According to ωB97M-V//ωB97X-D3(BJ), gaseous CrCp(CO)2(NO) (name: dicarbonyl(cyclopentadienyl)(nitrosyl)chromium) (remark: spin-contaminated) has a ΔE for cation relaxation from the neutral equilibrium structure of -0.39 eV. At the ωB97M-V//ωB97X-D3(BJ) level, gaseous Ti(CH2tBu)Cl3 (name: trichloro(neopentyl)titanium) (remark: the ion is at best metastable) shows a ΔE for cation relaxation from the neutral equilibrium structure of -0.76 eV. According to ωB97M-V//ωB97X-D3(BJ), gaseous V(vinyl)4 (name: tetravinylvanadium) has an energy change on relaxation and rearrangement of the cation after vertical ionization of -2.90 eV and a change in anion energy upon geometry optimization from the neutral structure of -0.41 eV. At the ωB97M-V//ωB97X-D3(BJ) level, gaseous P(NH2)(NHtBu)2 (name: aminobis(tert-butylamino)phosphine) shows a ΔE for cation relaxation from the neutral equilibrium structure of -1.06 eV. At the ωB97M-V//ωB97X-D3(BJ) level, gaseous Sc(allyl)3 (name: tris(allyl)scandium) shows a ΔE for cation relaxation from the neutral equilibrium structure of -0.45 eV. According to ωB97M-V//ωB97X-D3(BJ), gaseous Ge(NH2)(dmamp) (name: amido(1-dimethylamino-2-methyl-2-propoxo)germanium) has a ΔE for cation relaxation from the neutral equilibrium structure of -0.59 eV.